amorphous HfO2 with 6.7 OH per nm², surface Hf atom (bonded to 6 O, and to N of the adsorbate; 3.2 Å below the adsorbate-free surface's top heavy atom) beside intact adsorbed SiH3(NEt2), coverage 0.84 per nm²; r²SCAN ΔSCF on r²SCAN+rVV10 geometries (remark: its lab check passed, but had no case like this; one small patch, and a learned potential made the glass; less sure for a transition metal in a compound); Hf 4f7/2 CLS relative to the substrate component: 0.31 eV; initial-state contribution to the Hf 4f7/2 core-level shift relative to the substrate peak: 0.31 eV; final-state term of ΔE_B(Hf 4f7/2) relative to the substrate peak: 0.00 eV